Simulation summary

When orthorhombic La₂SiP [No. 63] (temperature: 600, mass of: La, mass: 30.0) is calculated with Boltzmann equation in r2SCAN, with La's mass set to 30, the average frequency-normalised phonon broadening at 600 K from Boltzmann transport in r2SCAN with a modified mass for one element is 1.61 %, the coherence fraction κC/(κP + κC) at 600 K from r2SCAN BTE calculations with one element's mass modified is 3.98 %, the four-phonon contribution to the total scattering rate of heat-carrying phonons at 600 K with one element's mass modified (BTE, r2SCAN) is 20.3 % and the phonon MFP at 50% κL accumulation at 600 K from the r2SCAN BTE with the atomic mass of one element modified is 17.5 nm.